Calculated properties

Calculations on MgZnO2 (Pmc21) with Nb on 6.25% of the Mg sites (1.3×10²¹ cm⁻³) (ordered alloy, periodic array of neutral dopants, at the undoped r2SCAN lattice, no spin-orbit coupling) with HSE06 on r2SCAN geometries (remark: not checked against measurements) yield a mean energy of the minority-spin Nb d level in the conduction band (above the valence band edge) of 6.97 eV, a bottom of the minority-spin Nb d level in the conduction band (above the valence band edge) of 6.75 eV, a top of the minority-spin Nb d level in the conduction band (above the valence band edge) of 7.47 eV, a filling of the minority-spin Nb d level in the conduction band of 0.0 % and a share on Nb of the minority-spin Nb d level in the conduction band of 63 %.